First-principles data

MgAl2O4 (Fd-3m, #227), spinel structure, uniaxial tension along [111], other stresses relaxed by r2SCAN -> volumetric strain at a tensile strain of 1% 0.6 %, volumetric strain at a tensile strain of 2.5% 1.6 %, volumetric strain at a tensile strain of 5% 3.2 %, volumetric strain at a tensile strain of 7.5% 5.0 %, volumetric strain at a tensile strain of 10% 6.9 %, volumetric strain at a tensile strain of 12.5% 8.9 %
ZrS2 (P-3m1, #164), 1T phase, slip plane (0001), shear direction [-1100], remaining stresses relaxed to zero by r2SCAN+rVV10 (remark: the indices depend on the axes' setting, which may be turned 180° about c from the usual one) -> volume strain ε_V under 17.5% applied shear strain 5.3 %
TiO2 (P42/mnm, #136), rutile structure, shear on the (110) plane in the [001] direction, remaining stresses relaxed to zero by r2SCAN (remark: past the first instability in r2SCAN) -> volume strain ε_V under 3.5% applied shear strain 0.0 %, volume strain ε_V under 7% applied shear strain 0.1 %, volume strain ε_V under 10.5% applied shear strain 0.3 %, volume strain ε_V under 14% applied shear strain 0.5 %, volume strain ε_V under 17.5% applied shear strain 0.8 %, volume strain ε_V under 21% applied shear strain 1.1 %
AlN (P63mc), ordered alloy with B on 1 of 4 Al sites, wurtzite structure, neutral Al3BN4 cell of symmetry Cm, B fills whole (0001) planes, in shear on (10-10) along [-12-10], other stresses relaxed by r2SCAN (remark: the cell distorts with no load, and only one orientation of that was followed; B has broken a bond, so the cell is no longer wurtzite) -> volume strain ε_V under 1.4% applied shear strain 0.0 %, volume strain ε_V under 3.5% applied shear strain 0.0 %, volume strain ε_V under 7% applied shear strain -0.1 %, volume strain ε_V under 10.5% applied shear strain -0.3 %, volume strain ε_V under 14% applied shear strain -0.5 %, volume strain ε_V under 17.5% applied shear strain -1.0 %
GaAs (F-43m), under a constant hydrostatic pressure of 8 GPa, in tension along [100], other stresses relaxed, stress and strain counted from the hydrostatic state by r2SCAN (remark: past the first instability in r2SCAN) -> volumetric strain at a tensile strain of 25% 9.9 %
Co (P63/mmc), in shear on (10-10) along [0001], other stresses relaxed by PBEsol -> volume strain ε_V under 1.4% applied shear strain 0.0 %, volume strain ε_V under 3.5% applied shear strain 0.1 %, volume strain ε_V under 7% applied shear strain 0.3 %, volume strain ε_V under 8.8% applied shear strain 0.4 %, volume strain ε_V under 9.7% applied shear strain 0.5 %, volume strain ε_V under 10.5% applied shear strain 0.6 %
W (Im-3m), ordered alloy with Pt on 1 of 16 W sites, neutral W15Pt cell of symmetry Pm-3m, in tension along [100], other stresses relaxed by r2SCAN -> volumetric strain at a tensile strain of 1% 0.4 %, volumetric strain at a tensile strain of 2.5% 0.9 %, volumetric strain at a tensile strain of 5% 1.8 %, volumetric strain at a tensile strain of 7.5% 2.6 %, volumetric strain at a tensile strain of 10% 3.2 %, volumetric strain at a tensile strain of 12.5% 3.5 %
Ge (Fd-3m, #227), ordered alloy formed by replacing 1 out of every 16 Ge atoms with In, electrically neutral F-43m cell of Ge15In, shear loading along [11-2] on (111), fully relaxed apart from the imposed shear by r2SCAN -> volume strain ε_V under 21% applied shear strain -0.6 %, volume strain ε_V under 24.5% applied shear strain -1.1 %, volume strain ε_V under 25.9% applied shear strain -1.3 %, volume strain ε_V under 28% applied shear strain -1.6 %, volume strain ε_V under 31.5% applied shear strain -2.2 %, volume strain ε_V under 35% applied shear strain -3.0 %
PtAl2 (Fm-3m, #225), fluorite-type, strain applied normal to the (100) planes, in-plane lattice constrained by r2SCAN (remark: past the first instability in r2SCAN) -> volumetric strain at a tensile strain of 27% 27.0 %, volumetric strain at a tensile strain of 30% 30.0 %, volumetric strain at a tensile strain of 33% 33.0 %, volumetric strain at a tensile strain of 36% 36.0 %, volumetric strain at a tensile strain of 39% 39.0 %, volumetric strain at a tensile strain of 42% 42.0 %
SnS2 (P-3m1, #164), 1T polytype, pulled in tension in the [2-1-10] direction, other stresses relaxed by r2SCAN+rVV10 -> volumetric strain at a tensile strain of 15% 4.9 %
WC (P-6m2, #187), WC-type, [0001] tension under a constant hydrostatic pressure of 8 GPa, other stress components relaxed, stress and strain relative to the hydrostatic state by r2SCAN -> volumetric strain at a tensile strain of 1% 0.6 %, volumetric strain at a tensile strain of 2.5% 1.6 %, volumetric strain at a tensile strain of 5% 3.2 %, volumetric strain at a tensile strain of 7.5% 4.9 %, volumetric strain at a tensile strain of 10% 6.5 %, volumetric strain at a tensile strain of 12.5% 8.2 %
Mo3Al (Pm-3n, #223), Cr3Si-type, uniaxial tension along [110], other stress components relaxed by r2SCAN -> volumetric strain at a tensile strain of 15% 7.0 %, volumetric strain at a tensile strain of 17.5% 8.1 %, volumetric strain at a tensile strain of 20% 9.3 %, volumetric strain at a tensile strain of 22.5% 10.4 %, volumetric strain at a tensile strain of 25% 11.6 %, volumetric strain at a tensile strain of 27.5% 12.5 %
RhSi (P213, #198), B20 structure, relaxed tension in the [111] direction by r2SCAN -> volumetric strain at a tensile strain of 1% 0.4 %, volumetric strain at a tensile strain of 2.5% 0.9 %, volumetric strain at a tensile strain of 5% 1.9 %, volumetric strain at a tensile strain of 7.5% 2.8 %, volumetric strain at a tensile strain of 10% 3.8 %, volumetric strain at a tensile strain of 12.5% 4.9 %
NiSi (Pnma), MnP-type structure, axes b < a < c, in uniaxial strain normal to (001), lateral lattice held by r2SCAN (remark: the structure may change to another form before the highest stress; past the first instability in r2SCAN) -> volumetric strain at a tensile strain of 20.2% 20.3 %, volumetric strain at a tensile strain of 21% 21.0 %, volumetric strain at a tensile strain of 21.8% 21.8 %, volumetric strain at a tensile strain of 22.5% 22.5 %, volumetric strain at a tensile strain of 24% 24.0 %, volumetric strain at a tensile strain of 27% 27.0 %
ZrN (Fm-3m, #225), tensile loading in the [110] direction, uniaxial stress state by r2SCAN (remark: past the first instability in r2SCAN) -> volumetric strain at a tensile strain of 37.5% 21.8 %, volumetric strain at a tensile strain of 40% 24.0 %, volumetric strain at a tensile strain of 42.5% 26.2 %, volumetric strain at a tensile strain of 45% 28.5 %
CdSe (F-43m, #216), pure shear stress on the (111) plane in the [11-2] direction by r2SCAN -> volume strain ε_V under 21% applied shear strain -1.9 %, volume strain ε_V under 24.5% applied shear strain -2.7 %, volume strain ε_V under 28% applied shear strain -3.5 %, volume strain ε_V under 31.5% applied shear strain -4.4 %, volume strain ε_V under 35% applied shear strain -5.4 %, volume strain ε_V under 38.5% applied shear strain -6.4 %